Simulation summary

Compound; System; Theory; ⟨r²⟩^(1/2) of the extra electron's orbital in the dissociated anion [Å]
gaseous RuF2(CO)4; name: tetracarbonyldifluororuthenium; ωB97M-V//ωB97X-D3(BJ); 1.8